Crystal	Symmetry	Case	Functional	Remark	Result
In2Bi2Se5	No. 164	biaxially strained by -4.5% in the (0001) plane, cell otherwise fixed	r2SCAN+D3(BJ)	-	elastic strain energy 43.11 meV atom⁻¹; mean in-plane stress σ_∥ (positive = tensile) -6.351 GPa
BeSiBi2	No. 122	-	DFT-HSE06	-	cell volume per atom 26.9 Å^3/atom
MgGa2GeO6	No. 146	-	DFT-HSE06	-	calculated band gap 4.99 eV
W2IrCo	No. 139	-	DFT-r2SCAN	without LO-TO splitting	highest optical phonon frequency at Γ 240 cm⁻¹
BeCdSn2As4	No. 121	-	revTPSS	doubtful: the gap is so narrow that the bands may be crossed or inverted	calculated band gap 0.07 eV
HfMoGaC	No. 164	-	DFT-PBEsol	-	lowest zone-centre optic mode frequency (negative when imaginary) 70.80 cm⁻¹; phonon-limited in-plane resistivity ρ_ab at 300 K 24.03 μΩ-cm; e-ph resistivity at 300 K (I ∥ c) 103.4 μΩ-cm; electron-phonon mass enhancement parameter λ 0.406; electronic mean free path ℓ at 300 K 7.242 nm
InAl2N3	No. 164	uniaxial strain ε = +0.8% along [11-20]	DFT (LDA)	-	calculated band gap 2.25 eV
MnCuPt8	No. 83	-	DFT-PBEsol	not the ground state	mixing energy relative to CuPt4 and MnPt4 in the I4/m structure -7.507 meV atom⁻¹; Voigt-Reuss-Hill Poisson ratio ν_VRH 0.364; longitudinal acoustic velocity (polycrystalline average) 4.304 km/s; polycrystalline transverse sound velocity 1.992 km/s; θ_D from elastic constants 273.7 K
CuHg2BS4	No. 82	-	DFT-HSE06	-	cell volume per atom 19.3 Å^3/atom
AuAl	No. 191	-	SCAN	-	DOS within ~0.2 eV of E_F 0.337 states/eV per atom
BaSrFe2C6	Fm-3m	-	DFT-r2SCAN	doubtful	lowest zone-centre optic mode frequency (negative when imaginary) -34.39 cm⁻¹
BaPdCuAl	No. 160	-	DFT-PBEsol	-	c-axis resistivity scaling figure of merit (ρ_0λ) 41.61 10⁻¹⁶ Ω m²
Sc6In4GaSn	No. 139	-	DFT-PBEsol	-	longitudinal acoustic velocity (polycrystalline average) 4.625 km/s; polycrystalline transverse sound velocity 2.591 km/s; θ_D from elastic constants 311.0 K
FeP	Cmcm	-	DFT-r2SCAN	without LO-TO splitting	highest optical phonon frequency at Γ 348 cm⁻¹
Al3PAsSb	No. 21	-	PET-OMat-S (machine-learned potential)	-	G_Hill 35.91 GPa; E_VRH 90.77 GPa; Voigt-Reuss-Hill Poisson ratio ν_VRH 0.264; estimated Vickers hardness (empirical correlation) 5.423 GPa; longitudinal acoustic velocity (polycrystalline average) 5.682 km/s; polycrystalline transverse sound velocity 3.219 km/s
Cd4SSe2Te	P3m1	-	Stillinger-Weber (force field)	-	C44 27.06 GPa; Voigt-Reuss-Hill Poisson ratio ν_VRH 0.265; longitudinal acoustic velocity (polycrystalline average) 3.978 km/s; polycrystalline transverse sound velocity 2.250 km/s; θ_D from elastic constants 244.2 K
Ga2AlSbAs2	No. 8	-	PET-OMat-S (machine-learned potential)	-	cell volume per atom 25.7 Å^3/atom
Sb4SSe3Te2	R3m	-	MACE-MPA-0+D3(BJ) (machine-learned potential)	-	C44 24.87 GPa; Voigt-Reuss-Hill Poisson ratio ν_VRH 0.306
Ti2MoAl	P42/mmc	-	DFT-HSE06	without LO-TO splitting	highest optical phonon frequency at Γ 334 cm⁻¹
N2SeS2O2	No. 15	at 1.5 GPa	HSE06+D3(BJ)	-	cell volume per atom 16.2 Å^3/atom
Zr2PtRuSi2	Pmn21	-	DFT-PBEsol	-	θ_D from elastic constants 444.7 K
Y2Ag	I4/mcm	-	rev-vdW-DF2	doubtful: it includes the strain energy of another functional's geometry	heat of formation -0.15 eV per atom
BaCa3Te4	No. 221	-	PBEsol+D3	-	cell volume per atom 33.7 Å^3/atom
Sr3In2O6	No. 139	-	DFT-HSE06	-	calculated band gap 2.25 eV